DFT results

- Au2ZnSiS2Se2 (#5): PBEsol bulk modulus 54 GPa
- Mg2PtCu (P4/mmm): PET-MAD-S 1.6 (machine-learned potential) (remark: doubtful: it relaxed to a cell whose proportions differ from the given one's by over 8%) bulk modulus 97 GPa
- Co2Al2Si (#164): HSE06 bulk modulus 180 GPa
- Mn8B3C (P422): HSE06 bulk modulus 381 GPa
- ScAsS2 (#1): r2SCAN bulk modulus 30 GPa
- Sr2CoO3 (#71): CHGNet 0.3.0 (machine-learned potential) bulk modulus 68 GPa
- NiZrO3 (#148): PET-OMat-S (machine-learned potential) bulk modulus 155 GPa
- LuMo5 (P4/mmm): PET-OMat-S (machine-learned potential) bulk modulus 174 GPa
- RbGaGeBr6 (P312): PBEsol bulk modulus 14 GPa
- Cd3Zn2Se3STe (#8): SevenNet-l3i5 (machine-learned potential) bulk modulus 48 GPa
- MgZn4Se2Te3 (#119): SevenNet-0 (machine-learned potential) bulk modulus 45 GPa
- PtPdAgIn (Pmmm): MACE-MPA-0 (machine-learned potential) bulk modulus 128 GPa
- SrPt3Sn2 (#191): PBEsol bulk modulus 117 GPa
- K4PdPtH4 (#65): PET-MAD-S 1.6 (machine-learned potential) bulk modulus 22 GPa
- LiYPdSi (#216): PBEsol bulk modulus 104 GPa
- Ga4AlSb5 (Imm2): PBEsol bulk modulus 52 GPa